Computed values

We ran r²SCAN+rVV10 on vacancy-compensated Y-doped HfO2 (monoclinic, P21/c) with 6.25% Y on cation sites and 1.56% vacancies on O sites (on a (001) polar-phase template at +2% epitaxial strain, in its own energetically favored orientation, one Hf30Y2O63 quasirandom configuration) and found that its density is 9.762 g/cm³ and its effective polar phonon frequency is 342 cm-1. We ran PBEsol ΔSCF on r²SCAN+rVV10 geometries on a surface Ta atom (bonded to 5 N, and to O of the adsorbate; 0.7 Å below the adsorbate-free surface's top heavy atom; one of 2 alike) beside intact adsorbed acetylacetone (enol) on bare cubic TaN(100), distorted (coverage 0.65 per nm²) (remark: its lab check passed, but had no case like this; the thin slab distorts; the surface is metastable, as it has a lower form; the slab is probably too thin, so it may be 0.4 eV off; at best metastable, as a reacted form is lower) and found that its core-level Ta 4f7/2 binding-energy shift (relative to the substrate's own line) is 0.04 eV. We ran DFT (PBEsol) on α-NaHg (r2SCAN cell and atomic positions, with b > a > c) and found that its product ρλ of resistivity and mean free path (constant mean free path, along a) is 15.3 ×10⁻¹⁶ Ω m², its product ρλ of resistivity and mean free path (constant mean free path, along b) is 31.6 ×10⁻¹⁶ Ω m², its product ρλ of resistivity and mean free path (constant mean free path, along c) is 13.6 ×10⁻¹⁶ Ω m² and its product ρλ of resistivity and mean free path (constant mean free path, from the conductivity's mean over directions) is 17.6 ×10⁻¹⁶ Ω m². When Te on O's site in monoclinic HfO2 (space group P21/c) (on the O site with 3 Hf neighbours at a mean 2.08 Å, net spin 0 μB at charge 0 and 1 μB at charge -1) is calculated with hybrid DFT (HSE06) (remark: from an extrapolated curve; such barriers missed their lab check, and real ones can be far lower), the classical capture barrier from the configuration-coordinate curves (electron capture at charge 0) is 0.05 eV and the Marcus capture barrier (electron capture at charge 0) is 0.07 eV. When gaseous ZrI (name: zirconium monoiodide) is calculated with ωB97M-V without VV10//ωB97X-D3(BJ) (remark: not checked against measurements; a ground state's spin is unsure), the mean static electronic polarizability is 20.6 Å³. We ran DFT (PBEsol) on magnesium-doped wurtzite ZnO (25% of cation sites) (σ = 0, single SQS configuration, Zn36Mg12O48) (remark: the same calculation in r2SCAN+rVV10 missed its lab check) and found that its optical permittivity perpendicular to c is 4.30 and its optical permittivity along c is 4.40. We ran ωB97M-V//PBE0-D3(BJ) on the gas-phase reaction InMe2(SiH3) → InMe2 + SiH3 (remark: not checked against measurements) and found that its bond dissociation enthalpy at 298 K is 264.9 kJ/mol, its Gibbs energy of reaction at 298 K and 1 bar is 223 kJ/mol, its Gibbs energy of reaction at 500 K and 1 bar is 194 kJ/mol and its Gibbs energy of reaction at 700 K and 1 bar is 164 kJ/mol. When a rutile cell of 8 TiO2 formula units in which 1 Sc and 1 P occupy Ti sites (most stable ordering identified (Cm), optimized at zero stress, undistorted rutile axes labeled so that a ≤ b) is calculated with DFT (PBEsol) (remark: the same calculation in PBEsol on the r2SCAN+rVV10 structure missed its lab check), the optical permittivity along a is 6.01, the optical permittivity along b is 6.01 and the optical permittivity along c is 7.39. We ran rev-vdW-DF2//r²SCAN+rVV10 on HNEt2 adsorbed on Si(100)-(2×1), with one OH and one H on each dimer, and every OH on the same side of the row (adsorbed without dissociation, 0.85/nm²) (remark: not checked against measurements) and found that its adsorption energy (negative if bound) is -0.92 eV. When polar orthorhombic (Pca21) HfO2 with La on 6.25% of the cation sites and Ta on 6.25% of the cation sites ((001) film at +2% biaxial strain, one quasi-random Hf28La2Ta2O64 cell) is calculated with r²SCAN+rVV10, the volume per cation site is 34.72 Å³, the mean polar displacement of the anions from their fluorite sites is 0.254 Å and the mean in-plane stress (positive if tensile) is 7.9 GPa. When gaseous Sc(NCO)3 (name: tris(isocyanato)scandium) is calculated with ωB97M-V//ωB97X-D3(BJ), the Sc 3d share of the extra electron's orbital in the relaxed anion is 56 %, the Sc 4s share of the extra electron's orbital in the relaxed anion is 28 %, the share of the extra electron's orbital in the relaxed anion that lies outside the free atoms' occupied shells is 16 % and the root-mean-square radius of the extra electron's orbital in the relaxed anion is 1.6 Å. We ran r²SCAN+rVV10 on wurtzite GaN with Gd on 8.33% of the cation sites ((0001) film at -2% biaxial strain, one quasi-random Ga44Gd4N48 cell, uniform polarization reversal through the layered hexagonal structure) (remark: not checked against measurements) and found that its switching barrier is 594.7 meV per formula unit and its energy of the reversed state relative to the start, with the dopants left in place is 0.5 meV per formula unit. We ran HSE06 on r²SCAN geometries on an O atom (bonded to 2 In, 1 Ga and 1 Zn; 2.94 Å from the defect) at an O vacancy holding two H (charge +2; as one H on metal and a hydroxyl; the missing O was bonded to 1 In and 2 Ga; nearest metals Ga at 1.9 Å, Ga at 2.1 Å, In at 2.3 Å, Zn at 2.9 Å and Zn at 3.1 Å) in amorphous InGaZnO4 (remark: such values missed their lab check; a learned potential made the glass; includes a lasting rearrangement of the glass) and found that its quadrupole coupling C_Q of ¹⁷O is -1.56 MHz. We ran hybrid DFT (HSE06) on interstitial H in non-crystalline In-Zn oxide of metal ratio In:Zn = 1:5 (sample mean, E_F at the conduction-band edge, referenced to ½H2) (remark: a learned potential made the glass; not checked against measurements) and found that its formation energy at the most stable site (charge +1) is -1.13 eV and its formation energy at the most stable site (charge -1, counting only the hydride at -1) is 0.71 eV. We ran ωB97X-D3(BJ) on gaseous P(CF3)2 (name: bis(trifluoromethyl)phosphorus) and found that its Hirshfeld charge on the P atom is 0.16 e, its Hirshfeld charge on each trifluoromethyl ligand is -0.08 e, its Hirshfeld spin population on the P atom is 0.85 and its Hirshfeld spin population on each trifluoromethyl ligand is 0.07. When the isolated neutral Sc–Lu diatomic system (lowest-lying state found, taken as positive with the positive pole at Lu) is calculated with scalar-relativistic r²SCAN, the dipole moment (0.7 Å apart) is -0.07 D, the dipole moment (0.8 Å apart) is -0.08 D, the dipole moment (0.9 Å apart) is -0.83 D, the dipole moment (1 Å apart) is -0.04 D, the dipole moment (1.1 Å apart) is -0.39 D and the dipole moment (1.2 Å apart) is -0.45 D. When electron-attachment-induced AsH3 loss from gas-phase WCl5(AsH3) giving WCl5⁻ is calculated with ωB97M-V//ωB97X-D3(BJ) (remark: not checked against measurements; far from the other functionals), the thermochemical threshold energy at 0 K is -3.10 eV. We ran hybrid DFT (HSE06) on an O vacancy with two H inside, in amorphous GaZnO (cation ratio Ga:Zn = 1:5) (E_F at the CBM, chemical potentials referenced to ½O2 and ½H2) (remark: a learned potential made the glass; not checked against measurements) and found that its standard deviation over sites of the formation energy (charge +2) is 0.34 eV and its standard deviation over sites of the formation energy (charge 0) is 0.63 eV. We ran B2GP-PLYP-D3(BJ)//ωB97X-D3(BJ) on the reaction RuH3(g) + e⁻ → RuH2(g) + H⁻(g) (remark: not checked against measurements) and found that its thermochemical threshold energy at 0 K is 1.95 eV. We ran DD-PBE0 on HSE06 geometries on a vacancy–tin defect pair (V_{O}–Sn_{Si}) in alpha-quartz silica (spin-1/2 center with charge -1 and roughly C1 symmetry) and found that its net spin on all the O atoms is 0.31 electrons, its net spin on all the Si atoms is 0.33 electrons and its net spin on all the Sn atoms is 0.36 electrons. We ran r²SCAN with semicore states on an O atom (bonded to 1 In, 2 Ga and 1 Zn at 1.85 to 2.19 Å) in amorphous In-Ga-Zn oxide (In:Ga:Zn = 1:2:1) (defect-free, quenched sample 2) (remark: such values missed their lab check; a learned potential made the glass; the sign means little, as η is near 1) and found that its quadrupole coupling C_Q of ¹⁷O is 3.01 MHz. We ran PBE0-D3(BJ) on gaseous CHCCHCHCCH and found that its shortest C-H distance is 1.060 Å, its longest C-H distance is 1.08 Å, its shortest C-C distance is 1.200 Å and its longest C-C distance is 1.41 Å. When sphalerite-type ZnO with Be occupying 25% of the cation sublattice (σ = 0, single SQS configuration, Zn36Be12O48) is calculated with HSE06 on r²SCAN+rVV10 geometries (remark: this method missed its lab check), the theoretical band gap (counting any defect levels) is 3.26 eV. When the reactant complex of the gas-phase ligand exchange SiF4 + AlCl3 → SiClF3 + AlCl2F (singlet) is calculated with ωB97X-D3(BJ), the Al-F distance (bond that the reaction forms) is 2.05 Å and the Al-F Mayer bond order (bond that the reaction forms) is 0.30. When Ge–H bond oxidation in Ge(GeH3)2(OH)-H (germanium cluster model) by aqueous peracetic acid (PAA) (single-step oxidation in 1 M etchant, 3 extra water molecules treated explicitly) is calculated with r²SCAN-D4/SMD//B3LYP-D4 (remark: this method missed its lab check), the Gibbs energy of the reactant complex relative to the separated reactants (25 °C) is 15.0 kJ/mol, the Gibbs energy of the transition state relative to the separated reactants (Ge-O forms, H-O forms, Ge-H breaks and O-O breaks, 25 °C) is 52.8 kJ/mol and the Gibbs energy of the product complex relative to the separated reactants (25 °C) is -363.8 kJ/mol. We ran DFT (LDA) on Ca-substituted polar orthorhombic Hf0.5Zr0.5O2 with Ca on 6.25% of cation sites and 3.12% of the O sites vacant to compensate it ((111) film, +2% biaxial strain, Hf15Zr15Ca2O62 SQS cell, single domain, axis 1 = long axis, axis 3 ∥ P (fluorite reference)) (remark: not checked against measurements) and found that its piezoelectric constant e33 is -0.78 C/m², its piezoelectric constant e31 is -0.68 C/m², its piezoelectric constant e32 is -1.37 C/m², its piezoelectric constant e15 is 0.01 C/m² and its piezoelectric constant e24 is 0.87 C/m². When an In atom (neighbours O at 2.08, 2.09, 2.14, 2.26 and 2.28 Å; nearest metal In at 3.20 Å; 2.19 Å from the defect) at an O vacancy (charge +1; the missing O was bonded to 4 In; nearest metals In at 2.2 Å, In at 2.2 Å, In at 2.3 Å, In at 2.3 Å and In at 3.4 Å) in amorphous In-Ga-Zn-O (In:Ga:Zn = 10:1:1) is calculated with HSE06 on r²SCAN geometries (remark: not checked against measurements; a learned potential made the glass; it may ionize in a larger cell; this method's Ga and In couplings were 30 to 70% too small in two measured radicals; the isotropic part lacks core polarization; this form is never the stable one in HSE06), the isotropic ¹¹⁵In hyperfine coupling is 449 MHz, the principal ¹¹⁵In hyperfine value (smallest in size) is 429 MHz, the principal ¹¹⁵In hyperfine value (middle in size) is 430 MHz and the principal ¹¹⁵In hyperfine value (largest in size) is 488 MHz. We ran r²SCAN molecular dynamics on one impact of a neutral 25 eV Ar atom on Cl-terminated Si0.5Ge0.5(100)-(2×1) (one Cl per dimer atom) (incident along the normal, aimed at a point 0.1 Å from the middle of the widest gap between the top atoms, on a line that passes 1.85 Å from Ge 1.2 Å below the top and 0.23 Å from Ge 2.5 Å below the top, slab at 0 K, depths below the host's highest atom, negative above it) (remark: one trajectory, not a mean) and found that its kinetic energy of the slab (at 1.2 fs) is 0.00 eV, its kinetic energy of the slab (at 7.1 fs) is 0.00 eV, its kinetic energy of the slab (at 13 fs) is 0.00 eV, its kinetic energy of the slab (at 19 fs) is 0.02 eV, its kinetic energy of the slab (at 25 fs) is 0.08 eV and its kinetic energy of the slab (at 31.1 fs) is 0.17 eV. When nitrogen at the oxygen position (N_{O}) in θ-aluminum oxide (space group C2/m) (charge +2, spin 1/2, on the O site with 3 Al at a mean 1.83 Å, about C1 symmetry, nucleus: N with 1 O at 1.38 Å and 2 Al at 1.91 to 2.08 Å, part of the defect and with the most spin) is calculated with hybrid DFT (HSE06), the net p spin on the atom (in its PAW sphere) is 0.476 electrons. In experiments on SiC (4H, P63mc), the defect level below the conduction band is 410 meV, or 0.41 eV (for S, donor, cubic site (assignment uncertain), Hall effect). When sulfur at the carbon position (S_{C}) in 4H-silicon carbide (space group P63mc) (global-minimum configuration found for each charge state) is calculated with hybrid DFT (HSE06) (remark: not checked against measurements), the transition level above valence band (+1/0) is 2.73 eV, the pressure coefficient of the transition level's height above the valence band (+1/0) is 6 meV/GPa and the pressure coefficient of the transition level's depth below the conduction band (+1/0) is -4 meV/GPa. We ran optB88-vdW//rev-vdW-DF2 on loss of a C atom from CH2C(C)C(C)CHCHC* to the Ru(0001) surface, leaving CH2C(C)CCHCHC* + C* (remark: not checked against measurements) and found that its reaction energy (each species adsorbed separately) is 0.39 eV. We ran CCSD(T)//ωB97X-D3(BJ) on neutral loss of NH2 on electron ionization of gaseous AlH(NH2)2 (products: AlH(NH2)⁺ + NH2 + 2 e⁻) (remark: not checked against measurements) and found that its thermochemical threshold energy at 0 K is 11.47 eV.